Computed values

| Formula | Space group | System | Theory | Formation enthalpy [eV atom⁻¹] |
|---|---|---|---|---|
| GdV₂O₄ | Fddd, no. 70 | - | r2SCAN+U+rVV10 | -2.88 |
| La₂Si₂O₇ | C2/m, no. 12 | - | r2SCAN+rVV10 | -3.47 |
| MgBe₂As₂ | P3̄m1, no. 164 | - | r2SCAN | -0.44 |
| Cu₆₄B | Fm3̄m, no. 225 | without spin polarization | r2SCAN | 0.03 |
| AlS | P6₃/mmc, no. 194 | - | optB86b-vdW | -0.95 |
| CdAl4P4Se | R3m | - | r2SCAN+rVV10 | -0.70 |
| Ag₈AlAs₇Se₁₆ | P1̄, no. 2 | - | r2SCANh | -0.17 |
| K₂V₃O₈ | P1̄, no. 2 | - | r2SCAN+U | -2.40 |